Calculated properties

According to PBEsol, Sr substituting for Ca in CaScSn6 (P4/mmm) (1 in 4) has a density of states N(E) averaged over approximately EF ± 0.4 eV of 0.465 states/eV per atom.